Simulation summary

According to r2SCAN, Mn-site Cr (Cr(Mn)) (site 1 of 3) in Li7Mn5O12 [P2/m, #10] (1 out of 10) (remark: doubtful) has a ΔE_sub of -1.09 eV.
According to HSE06, trirutile WV2O6 (remark: doubtful) has a calculated energy gap of 1.13 eV.
According to r2SCAN, a neutral Pt antisite on the Au site (Pt(Au)) in Sr3Pt7Au2 [C2/m, #12] (supercell of 36 atoms) has a density of states within about 0.4 eV of the Fermi energy of 0.501 states/eV per atom.
At the r2SCAN level, TiIr4Al5 [P4/mmm, #123] shows a density of states within about 0.2 eV of the Fermi energy of 0.258 states/eV per atom.